Simulation summary

[r2SCAN+rVV10] Sn3SiO5 (Pmc21, #26): total magnetic moment per atom = 0.00 μB per atom
[r2SCAN] tantalum carbide Ta3C (P6322, #182): total magnetic moment per atom = 0.00 μB per atom
[r2SCAN+rVV10] YZrAsS5 (P63mc): total magnetic moment per atom = 0.00 μB per atom
[r2SCAN] strontium lanthanum tungsten nitride Sr3LaWN5 (P21/m, #11): total magnetic moment per atom = 0.00 μB per atom
[r2SCAN+rVV10] TaSb7Se13 (R3m, #160): total magnetic moment per atom = 0.00 μB per atom
[r2SCAN] potassium telluride K2Te (Fddd, #70): total magnetic moment per atom = 0.00 μB per atom
[r2SCAN+rVV10] Na-Cd-Bi compound NaCdBi (P63mc, #186): total magnetic moment per atom = 0.00 μB per atom
[r2SCAN+rVV10] GeV3OS4 (P-1, #2): total magnetic moment per atom = 0.20 μB per atom
[r2SCAN+rVV10] ZnNiSb2S5 (Pm, #6): total magnetic moment per atom = 0.00 μB per atom
[r2SCAN+rVV10] La2SiN2S2 (Pmmn): total magnetic moment per atom = 0.00 μB per atom
[r2SCAN+U] alpha-Ni2P2O7 (remark: the magnetic order is undecided): total magnetic moment per atom = 0.09 μB per atom
[r2SCAN+rVV10] In2GeSe5 (P21/c): total magnetic moment per atom = 0.00 μB per atom
[r2SCAN] W-Pb compound W3Pb (Cmcm, #63): total magnetic moment per atom = 0.00 μB per atom
[r2SCAN] thorium gold phosphide ThAu2P2 (C2/m, #12): total magnetic moment per atom = 0.00 μB per atom
[r2SCAN] Au-Ga compound Au2Ga (Pnma, #62): total magnetic moment per atom = 0.00 μB per atom
[r2SCAN] barium indium zirconium selenide BaIn2ZrSe6 (P21/c, #14): total magnetic moment per atom = 0.00 μB per atom